## ScCrRh4Al2 (P4/mmm)
r2SCAN meta-GGA results
number of electrons in occupied 3d states per Sc atom: 1.8
band center ε_3d − E_F of occupied Sc states: -3.05 eV
number of electrons in occupied 3d states per Cr atom: 4.8
band center ε_3d − E_F of occupied Cr states: -2.10 eV
number of electrons in occupied 4d states per Rh atom: 8.4
band center ε_4d − E_F of occupied Rh states: -3.04 eV